We ran MACE-MPA-0 (machine-learned potential) on Zr2O (Pnnm, No. 58) (remark: doubtful: it relaxed to a cell whose proportions differ from the given one's by over 8%) and found that its polycrystalline shear modulus in the Voigt-Reuss-Hill approximation is 51.71 GPa, its polycrystalline Young's modulus (Hill) is 141.5 GPa, its elastic stiffness coefficient c11 is 217.3 GPa, its elastic stiffness coefficient c12 is 198.3 GPa, its elastic stiffness coefficient c13 is 128.8 GPa and its elastic stiffness coefficient c33 is 262.3 GPa. We ran DFT-PBEsol on Cs2KMoCl6 (Fm-3m, No. 225) and found that its cell volume per atom is 30.6 Å^3/atom. When rock-salt CrN (Fm-3m, No. 225) is calculated with PBEsol+DMFT (remark: not the ground state), the maximum dynamically screened moment of a d shell in the paramagnetic state is 2.637 μ_B and the max. instantaneous d moment is 2.894 μ_B. When AuInSb (F-43m, No. 216) is calculated with WC (remark: without LO-TO splitting), the highest Γ-point phonon frequency is 109 1/cm.